Calculated properties

Task: estimate the transition-state theory on ωB97M(2)//PBE0-D3(BJ) result for the gas-phase reaction Rh(Me-amd)3 + NH3 → Rh(NH2)(Me-amd)2 + HMe-amd (Me-amd: N,N'-dimethylacetamidinato) (remark: not checked against measurements; the saddle lies below the separated products; the reactants first form a complex; the barrier from the reactants' complex may be much higher).
Answer: base-10 logarithm of the per-molecule reaction rate in s⁻¹ at 300 °C and p(co-reactant) = 100 Pa -2.3 and base-10 logarithm of the per-molecule reaction rate in s⁻¹ at 400 °C and p(co-reactant) = 100 Pa -0.6

Task: estimate the transition-state theory on r2SCAN-D4//PBE0-D3(BJ) result for the gas-phase reaction Ag(iPr-amd) + H2O → Ag(OH) + HiPr-amd (iPr-amd: N,N'-diisopropylacetamidinato) (remark: not checked against measurements; the saddle lies below the separated products; the reactants first form a complex; the barrier from the reactants' complex may be much higher).
Answer: base-10 logarithm of the per-molecule reaction rate in s⁻¹ at 200 °C and p(co-reactant) = 100 Pa 2.4 and base-10 logarithm of the per-molecule reaction rate in s⁻¹ at 300 °C and p(co-reactant) = 100 Pa 3.5

Task: estimate the transition-state theory on CCSD(T)//PBE0-D3(BJ) result for the gas-phase reaction NiCl2 + SiH4 → NiHCl + SiH3Cl (remark: not checked against measurements; the saddle lies below the separated products; the program warned about an electronic state; a large T1 diagnostic; oxidative addition wasn't searched).
Answer: base-10 logarithm of the per-molecule reaction rate in s⁻¹ at 200 °C and p(co-reactant) = 100 Pa -2.9, base-10 logarithm of the per-molecule reaction rate in s⁻¹ at 300 °C and p(co-reactant) = 100 Pa -1.6 and base-10 logarithm of the per-molecule reaction rate in s⁻¹ at 400 °C and p(co-reactant) = 100 Pa -0.7

Task: estimate the transition-state theory on r2SCAN-D4//PBE0-D3(BJ) result for the gas-phase reaction Mo(Me-amd)3 + H2 → MoH(Me-amd)2 + HMe-amd (Me-amd: N,N'-dimethylacetamidinato) (remark: not checked against measurements; oxidative addition wasn't searched).
Answer: base-10 logarithm of the per-molecule reaction rate in s⁻¹ at 200 °C and p(co-reactant) = 100 Pa -12.2, base-10 logarithm of the per-molecule reaction rate in s⁻¹ at 300 °C and p(co-reactant) = 100 Pa -9.4 and base-10 logarithm of the per-molecule reaction rate in s⁻¹ at 400 °C and p(co-reactant) = 100 Pa -7.4

Q: What does transition-state theory on r2SCAN-D4//PBE0-D3(BJ) give for the gas-phase reaction Mo(iPr-amd)3 + NH3 → Mo(NH2)(iPr-amd)2 + HiPr-amd (iPr-amd: N,N'-diisopropylacetamidinato) (remark: not checked against measurements; the saddle lies below the separated products; a ground state's spin is unsure; the barrier from the reactants' complex may be much higher)?
A: The base-10 logarithm of the per-molecule reaction rate in s⁻¹ at 200 °C and p(co-reactant) = 100 Pa is -0.8, the base-10 logarithm of the per-molecule reaction rate in s⁻¹ at 300 °C and p(co-reactant) = 100 Pa is 0.8 and the base-10 logarithm of the per-molecule reaction rate in s⁻¹ at 400 °C and p(co-reactant) = 100 Pa is 1.0.